{"formula": "HfZrO4", "sg": "Pmmn", "case": "(100) slab, 7.2 Å film", "xc": "HSE06@PBE", "E_vac − E_VBM [eV]": 7.17}
{"formula": "Ga2AlSbAs2", "sg": "Cm", "xc": "DFT-PBEsol", "formation energy referenced to the Cm phases of Ga2AlSb3 and Ga2AlAs3 [meV atom⁻¹]": 17.46}